Calculated properties

NbP (I4_1md), -3% isotropic strain within the (110) plane by RPBE -> volume 15.5 Å³ per atom
Pb2ZnF6 (I4/mmm) by optB88-vdW -> volume 14.2 Å³ per atom
Re2Fe3C (P4_12_12) by PBE -> volume 11.5 Å³ per atom
WMo3S8 (P6_3/mmc) by PBE+D3(BJ) -> volume 17.3 Å³ per atom